Calculated properties

## diamond-cubic Ge in Fd-3m, #227, pair made of interstitial H and Sb on a lattice site (H_{i}–Sb_{Ge}), C3v-symmetric defect of charge 0, computed at the measured unit-cell dimensions
DFT-PBEsol results
remark: the cell may be too small
bond length H-Ge (at the defect, 64-site cell, one k-point): 1.625 Å